amorphous In-Ga-Zn oxide (In:Ga:Zn = 10:1:1), O atom (neighbours In at 2.13 Å (which has 5 O), In at 2.20 Å (4 O), In at 2.23 Å (6 O), In at 2.36 Å (6 O); 3.44 Å from the defect) at an O vacancy holding one H (charge 0; as H on metal; the missing O was bonded to 4 In; nearest metals In at 1.9 Å, In at 2.0 Å, In at 2.5 Å, In at 2.9 Å and In at 4.1 Å); LAK on r2SCAN geometries (remark: a learned potential made the glass; it may ionize in a larger cell; this form is never the stable one in HSE06); site-projected s spin magnetisation (PAW sphere) 0.006 electrons; atomic p spin population (PAW sphere) 0.046 electrons
amorphous GaZnO_x (Ga/Zn = 5/1), H atom (neighbours Ga at 1.65 Å (which has 4 O), Ga at 1.95 Å (3 O); nearest O at 2.55 and 2.58 Å) at an O vacancy holding one H (charge 0; as H on metal; the missing O was bonded to 3 Ga; nearest metals Ga at 1.8 Å, Ga at 1.9 Å, Ga at 2.5 Å, Ga at 3.0 Å and Zn at 3.0 Å); LAK on r2SCAN geometries (remark: a learned potential made the glass; this form is never the stable one in HSE06); site-projected s spin magnetisation (PAW sphere) 0.014 electrons
a-In–Ga–Zn–O with cation ratio In:Ga:Zn = 2:3:1, O atom (neighbours Ga at 1.89 Å (which has 5 O), Zn at 2.11 Å (4 O), In at 2.11 Å (4 O), Zn at 2.13 Å (4 O); 3.5 Å from the defect) at an O vacancy holding one H (charge 0; as H on metal; the missing O was bonded to 1 In, 1 Ga and 1 Zn; nearest metals Ga at 1.9 Å, Zn at 2.0 Å, In at 2.1 Å, In at 3.2 Å and In at 3.2 Å); HSE06 on r2SCAN geometries (remark: a learned potential made the glass; it may ionize in a larger cell; this form is never the stable one in HSE06); site-projected s spin magnetisation (PAW sphere) 0.005 electrons; atomic p spin population (PAW sphere) 0.048 electrons
amorphous InZnO_x (In/Zn = 1/2), O atom (neighbours Zn at 1.91 Å (which has 4 O), Zn at 2.00 Å (4 O), In at 2.15 Å (5 O), In at 2.27 Å (4 O); 2.49 Å from the defect) at an O vacancy with one H 3.9 Å away (charge 0; as H on metal; the missing O was bonded to 1 In and 3 Zn; the metals nearest to the vacant site are In at 1.9 Å, Zn at 1.9 Å, In at 2.4 Å, In at 2.6 Å and Zn at 3.2 Å); LAK on r2SCAN geometries (remark: a learned potential made the glass; it may ionize in a larger cell; this form is never the stable one in HSE06); site-projected s spin magnetisation (PAW sphere) 0.007 electrons; atomic p spin population (PAW sphere) 0.070 electrons
a-In–Ga–Zn–O with cation ratio In:Ga:Zn = 4:2:3, Zn atom (neighbours O at 1.91, 1.97, 1.99 and 2.00 Å; nearest metal Ga at 2.97 Å; 3.87 Å from the defect) at an O vacancy holding one H (charge 0; as H on metal; the missing O was bonded to 1 In, 1 Ga and 1 Zn; nearest metals Ga at 2.1 Å, Zn at 2.2 Å, In at 2.5 Å, Zn at 3.0 Å and Zn at 3.5 Å); HSE06 on r2SCAN geometries (remark: a learned potential made the glass; it may ionize in a larger cell; this form is never the stable one in HSE06); site-projected s spin magnetisation (PAW sphere) 0.003 electrons; atomic p spin population (PAW sphere) 0.004 electrons; l = 2 spin population in the atom's PAW augmentation sphere 0.002 electrons
amorphous InGaZnO4 (cooled at 270 K/ps), H atom (neighbours Zn at 1.72 Å (which has 3 O), Zn at 1.73 Å (3 O); nearest O at 2.54 and 2.77 Å) at an O vacancy holding one H (charge 0; as H on metal; the missing O was bonded to 1 In, 1 Ga and 2 Zn; nearest metals Ga at 1.8 Å, Zn at 1.9 Å, Zn at 2.2 Å, In at 2.4 Å and Zn at 3.4 Å); HSE06 on r2SCAN geometries (remark: a learned potential made the glass; it may ionize in a larger cell; this form is never the stable one in HSE06); site-projected s spin magnetisation (PAW sphere) 0.025 electrons
a-In–Ga–Zn–O with cation ratio In:Ga:Zn = 1:4:1, In atom (neighbours O at 2.08, 2.11, 2.12, 2.16 and 2.16 Å; nearest metal Ga at 3.10 Å; 5.75 Å from the defect) at an O vacancy holding one H (charge 0; as H on metal; the missing O was bonded to 1 In, 1 Ga and 1 Zn; nearest metals In at 1.9 Å, Ga at 1.9 Å, Zn at 2.3 Å, Ga at 3.5 Å and Ga at 3.7 Å); LAK on r2SCAN geometries (remark: a learned potential made the glass; it may ionize in a larger cell; this form is never the stable one in HSE06); site-projected s spin magnetisation (PAW sphere) 0.010 electrons; atomic p spin population (PAW sphere) 0.002 electrons; l = 2 spin population in the atom's PAW augmentation sphere 0.000 electrons
amorphous GaZnO_x (Ga/Zn = 2/1), Zn atom (neighbours O at 1.94, 1.97, 1.97 and 2.34 Å; nearest metal Ga at 2.98 Å; 3.84 Å from the defect) at an O vacancy (charge +1; the missing O was bonded to 2 Ga and 1 Zn; nearest metals Ga at 1.7 Å, Zn at 2.3 Å, Ga at 3.1 Å, Ga at 3.3 Å and Ga at 3.4 Å); HSE06 on r2SCAN geometries (remark: a learned potential made the glass; it may ionize in a larger cell; this form is never the stable one in HSE06); site-projected s spin magnetisation (PAW sphere) 0.005 electrons; atomic p spin population (PAW sphere) 0.002 electrons; l = 2 spin population in the atom's PAW augmentation sphere 0.001 electrons
amorphous GaZnO_x (Ga/Zn = 1/2), O atom (neighbours Ga at 1.83 Å (which has 4 O), Zn at 1.90 Å (3 O), Zn at 2.00 Å (5 O); 2.53 Å from the defect) at an O vacancy (charge +1; the missing O was bonded to 2 Ga and 1 Zn; nearest metals Zn at 1.4 Å, Ga at 2.1 Å, Ga at 2.5 Å, Ga at 2.7 Å and Ga at 3.3 Å); HSE06 on r2SCAN geometries (remark: a learned potential made the glass; this form is never the stable one in HSE06); site-projected s spin magnetisation (PAW sphere) 0.008 electrons; atomic p spin population (PAW sphere) 0.055 electrons
a-In–Ga–Zn–O with cation ratio In:Ga:Zn = 2:1:2, In atom (neighbours O at 2.07, 2.10 and 2.14 Å; nearest metal Zn at 3.24 Å; 1.65 Å from the defect) with the most spin in its sphere at an O vacancy with one H 3.3 Å away (charge 0; as H on metal; the missing O was bonded to 1 In, 1 Ga and 1 Zn; the metals nearest to the vacant site are In at 1.7 Å, Zn at 2.1 Å, In at 2.2 Å, Ga at 3.4 Å and In at 3.5 Å); HSE06 on r2SCAN geometries (remark: a learned potential made the glass; this form is never the stable one in HSE06); site-projected s spin magnetisation (PAW sphere) 0.152 electrons; atomic p spin population (PAW sphere) 0.094 electrons; l = 2 spin population in the atom's PAW augmentation sphere 0.004 electrons
amorphous InGaO_x (In/Ga = 1/1), Ga atom (neighbours O at 1.79, 1.83 and 1.84 Å; nearest metal Ga at 2.75 Å; 2.03 Å from the defect) at an O vacancy holding one H (charge 0; as H on metal; the missing O was bonded to 1 In and 2 Ga; nearest metals Ga at 2.0 Å, Ga at 2.3 Å, In at 2.4 Å, In at 2.7 Å and In at 3.5 Å); r2SCAN meta-GGA (remark: a learned potential made the glass; this form is never the stable one in HSE06); site-projected s spin magnetisation (PAW sphere) 0.035 electrons; atomic p spin population (PAW sphere) 0.068 electrons; l = 2 spin population in the atom's PAW augmentation sphere 0.018 electrons
amorphous InGaO_x (In/Ga = 1/5), Ga atom (neighbours O at 1.84, 1.85, 1.87 and 1.87 Å; nearest metal Ga at 3.04 Å; 4.63 Å from the defect) at an O vacancy (charge +1; the missing O was bonded to 1 In and 2 Ga; nearest metals In at 2.1 Å, Ga at 2.2 Å, Ga at 2.4 Å, Ga at 2.8 Å and Ga at 2.8 Å); LAK on r2SCAN geometries (remark: a learned potential made the glass; this form is never the stable one in HSE06); site-projected s spin magnetisation (PAW sphere) 0.005 electrons; atomic p spin population (PAW sphere) 0.004 electrons; l = 2 spin population in the atom's PAW augmentation sphere 0.001 electrons
a-In–Ga–Zn–O with cation ratio In:Ga:Zn = 1:2:1, Ga atom (neighbours O at 1.83, 1.88 and 1.94 Å; nearest metal Zn at 2.96 Å; 1.9 Å from the defect) with the most spin in its sphere at an O vacancy (charge +1; the missing O was bonded to 3 Ga; nearest metals Ga at 1.8 Å, Ga at 1.9 Å, Ga at 2.2 Å, Zn at 2.8 Å and Ga at 3.5 Å); HSE06 on r2SCAN geometries (remark: a learned potential made the glass; this form is never the stable one in HSE06); site-projected s spin magnetisation (PAW sphere) 0.138 electrons; atomic p spin population (PAW sphere) 0.127 electrons; l = 2 spin population in the atom's PAW augmentation sphere 0.009 electrons
amorphous Ga-Zn oxide (Ga:Zn = 1:5), H atom (neighbours Ga at 1.64 Å (which has 3 O), Ga at 1.73 Å (3 O); nearest O at 2.31 and 2.55 Å) at an O vacancy holding one H (charge 0; as H on metal; the missing O was bonded to 2 Ga and 1 Zn; nearest metals Ga at 1.9 Å, Ga at 2.1 Å, Zn at 2.5 Å, Zn at 2.8 Å and Zn at 2.8 Å); r2SCAN meta-GGA (remark: a learned potential made the glass; it may ionize in a larger cell; this form is never the stable one in HSE06); site-projected s spin magnetisation (PAW sphere) 0.002 electrons